Computed values

compound	space group	system	theory	result	observed
CdBe$_4$Te$_5$	P-4m2	temperature: 300	r2SCAN+rVV10	maximum directional lattice thermal conductivity at 300 K from the Boltzmann transport equation with r2SCAN 14.14 W/mK; average lattice thermal conductivity κ$_L$ at 300 K without isotope scattering (Boltzmann transport equation, r2SCAN) 12.20 W/mK; r2SCAN BTE 4ph share of heat-carrying phonon scattering at T = 300 K 10.1 %; phonon mean-free-path at a normalised accumulated thermal conductivity of 0.5 at 300 K (Peierls–Boltzmann equation, r²SCAN) 55.3 nm; r2SCAN phonon thermal conductivity in the a direction at 300 K from Boltzmann transport theory 14.14 W/mK; lattice thermal conductivity along the b axis at 300 K (BTE, r2SCAN) 14.14 W/mK	-
HfZr$_2$O	Pnna	-	DFT-r2SCAN	magnetic moment per atom 0.0 μB/atom	-
Ba5Zr2Ti2NbN10	P4	-	r2SCAN+rVV10	D$_{calc}$ 5.89 g/cm^3; formation energy ΔE$_{cp}$ relative to the most competing phases 30 meV atom⁻¹; E$_{coh}$ 5.91 eV/atom; DOS at the Fermi level 0.17 per eV per atom	-
MgS	F-43m	-	DFT-r2SCAN	r2SCAN phonon thermal conductivity in the a direction at 300 K from Boltzmann transport theory 43.36 W/mK; lattice thermal conductivity along the b axis at 300 K (BTE, r2SCAN) 43.36 W/mK; lattice thermal conductivity along [001] at 300 K obtained by solving the BTE with r2SCAN force constants 43.36 W/mK; phonon mean-free-path at a normalised accumulated thermal conductivity of 0.5 at 300 K (Peierls–Boltzmann equation, r²SCAN) 66.2 nm; average lattice thermal conductivity κ$_L$ at 300 K without isotope scattering (Boltzmann transport equation, r2SCAN) 46.05 W/mK; r2SCAN BTE 4ph share of heat-carrying phonon scattering at T = 300 K 11.7 %	-
Ti4C3	Cmmm	-	DFT-r2SCAN	mean atomic volume 12 Å³/atom	-
ScW$_2$N$_4$	P-3m1	no spin	DFT-r2SCAN	formation energy per atom -0.8 eV/atom	-
LiCo(PO$_4$)F	P-1	-	r2SCAN+U	magnetic moment per atom 0.0 μB/atom	-
CaIn$_2$SnN$_4$	Pmn2$_1$	-	DFT-r2SCAN	D$_{calc}$ 5.75 g/cm^3; formation energy ΔE$_{cp}$ relative to the most competing phases 29 meV atom⁻¹; E$_{coh}$ 3.99 eV/atom	-
YbHg$_2$	P6/mmm	-	DFT-PBEsol	formation energy per atom -0.5 eV/atom	-
zinc blende BePo	F-43m	temperature: 600, bands: hse06, carriers: electrons, doping: 19	r2SCAN's bands fitted to HSE06's (with spin-orbit coupling)	SOC-included HSE06 gap of the input bands 1.40 eV	-
Y$_3$CN	Imm2	-	DFT-r2SCAN	magnetic moment per atom 0.0 μB/atom	-
patronite VS$_4$	-	-	r2SCAN+rVV10 with independent particles and HSE06's gap, at long wavelengths	zero-frequency birefringence at the independent-particle level 0.240; n(0) (IPA) 2.54	-
Re3CN	R-3m	-	DFT-r2SCAN	formation energy per atom -0.1 eV/atom	-
Sn3As2	R-3m	-	DFT-r2SCAN	signed spin polarisation of the current (majority +, minority −) 0.00 %; min. plasma freq. over all directions 4.85 eV; highest Drude plasma frequency along any direction 5.76 eV; product of bulk resistivity and electron mean free path 19.1 10⁻¹⁶ Ω m²; resistivity times electron mean free path along the axis where the product is smallest 15.7 10⁻¹⁶ Ω m²; ρλ figure of merit along the least favorable axis 21.4 10⁻¹⁶ Ω m²	-
Sc6Ti2O13	Amm2	(302) surface	DFT (LDA)	specific surface energy 1.3 J m-2	-
HfNiSi	P6$_3$/mmc	no spin	DFT-r2SCAN	formation energy per atom -0.8 eV/atom	-
La$_3$Re$_5$O$_{22}$	R-3	-	r2SCAN0	mean atomic volume 16 Å³/atom	-
HgZn$_2$Be$_7$Te$_{10}$	P-4m2	-	DFT-HSE06	theoretical lowest direct bandgap 2.27 eV	-
Tl$_2$Si$_2$O$_5$	Fm-3	-	DFT-r2SCAN	shear modulus 12 GPa; Young's modulus E 32 GPa	-
FeVO$_4$	P-1	-	r2SCAN+U	frequency of the lowest Γ-point optical mode 132 1/cm	-
TlNbO$_2$F$_2$	Pc	-	r2SCAN+rVV10	magnetic moment per atom 0.0 μB/atom	-
Mg$_3$AsP	P3m1	temperature: 900, bands: hse06, carriers: electrons, doping: 19	AMSET without the carriers' screening of phonons (r2SCAN's bands fitted to HSE06's, with spin-orbit coupling)	μ$_e$ (AMSET, 900 K) 22 cm²/(V s); μ$_e$ (AMSET, 900 K, second-best axis) 21 cm²/(V s); relative contribution of polar optical phonons to electron scattering in the pure crystal at 900 K 93 %; inverse electron lifetime due to polar phonons in the impurity-free crystal at 900 K 222.7 per ps; electron drift mobility μ computed using AMSET at a carrier density of 10¹⁹ cm⁻³ and 900 K 21 cm²/(V s); electron conductivity σ$_n$ at 900 K (10¹⁹ electrons/cm³, AMSET) 34 S/cm	-
ordered Tl$_2$SiTe$_{2.5}$Se$_{0.5}$	P-1	-	AMSET without the carriers' screening of phonons (r2SCAN's bands fitted to HSE06's, with spin-orbit coupling)	μ$_e$ (AMSET, 600 K) 12 cm²/(V s); maximum n-type power factor at 600 K (AMSET) 7.1 μW/(cm K²); Seebeck coefficient calculated with AMSET at 600 K and an electron concentration of 10¹⁹ cm⁻³ -402 μV/K; maximum figure of merit zT under electron doping at 600 K using an assumed lattice thermal conductivity 0.37; μ$_e$ (AMSET, 600 K, second-best axis) 9 cm²/(V s); inverse electron lifetime due to polar phonons in the impurity-free crystal at 600 K 205.8 per ps	-
CsAgAuTaTe4	Ama2	-	DFT-HSE06	theoretical lowest direct bandgap 1.88 eV; theoretical band gap with SOC 1.76 eV	-
γ-Ni$_2$SiO$_4$	-	-	DFT-r2SCAN	shear modulus 107 GPa; Young's modulus E 277 GPa	shear modulus = 106 GPa (spinel, single crystal, 298 K)
LiThSb$_2$(130) slab	Pbcm	-	r2SCAN+rVV10	specific surface energy 0.9 J m-2	-
Ca$_4$Ta$_6$O$_{19}$(301) slab	I23	-	DFT-r2SCAN	specific surface energy 1.1 J m-2	-
tetragonal YOCl	P4/nmm	temperature: 300	Boltzmann equation in the hybrid HSE06	average κ$_L$ at 300 K (HSE06, BTE) 4.10 W/mK; phonon thermal conductivity κ$_{ph}$ at 300 K in the direction of poorest heat conduction, calculated with HSE06 1.26 W/mK; lattice thermal conductivity anisotropy κ$_{max}$/κ$_{min}$ at 300 K (HSE06) 4.4; mean phonon Γ/ω (HSE06, 300 K) 3.7 %; HSE06 BTE fraction of phonon thermal conductivity arising from intermode tunneling at 300 K 5.27 %	-
GaCrSe$_2$(0001) slab	R-3m	-	DFT-r2SCAN	vacuum work function 4.0 eV	-
TlLaW2O8	C2/c	-	r2SCAN+rVV10	K$_0$ 100 GPa	-
As3B3SeZn	R3m	-	DFT-r2SCAN	mean atomic volume 16 Å³/atom	-
Si$_2$O$_3$(CN$_2$)	R32	-	the Bethe-Salpeter equation for an X-ray absorption spectrum (on r2SCAN's bands)	BSE absorption cross-section at the first N K-edge peak 4.37 Mb	-